tetragonal Sr2TiPbO6 (space group P4/mmm, no. 123) by DFT-PBE => volume 14 Å³/atom